formula; space group; case; functional; result
monoclinic HfO2; P21/c; Si on Hf's site next to interstitial Cu, charge +2, spin 1/2, about C1 symmetry, nucleus: O with 1 Si at 1.80 Å, 1 Cu at 1.96 Å and 2 Hf at 2.26 to 2.31 Å, 1.96 Å from the atom with the most spin; PBEsol on HSE06 geometries; "isotropic ¹⁷O hyperfine coupling a -38.4 MHz; axial ¹⁷O hyperfine coupling b (A∥ = a + 2b) -19.0 MHz; quadrupole coupling eQVzz/h of ¹⁷O 4.94 MHz; net spin on the atom (in its Voronoi cell) 0.111 electrons"
α-Al2O3; R-3c; Cl on O's site next to Si on Al's site, charge -1, spin 1/2, about C1 symmetry, nucleus: O with 1 Si at 1.87 Å and 3 Al at 1.88 to 1.95 Å, 1.87 Å from the atom with the most spin; HSE; "isotropic ¹⁷O hyperfine coupling a -24.2 MHz; axial ¹⁷O hyperfine coupling b (A∥ = a + 2b) -6.31 MHz; quadrupole coupling eQVzz/h of ¹⁷O -1.84 MHz; field-gradient asymmetry η 0.82; net spin on the atom (in its Voronoi cell) 0.045 electrons; net s spin on the atom (in its PAW sphere) 0.003 electrons"